compound; symmetry; functional; remark; ΔH_mix from the Pm-3m end members Si and Bi [meV atom⁻¹]
cubic Bi₅Si₃; Pm-3m, no. 221; RPBE; doubtful: it includes the strain energy of another functional's geometry; 263.0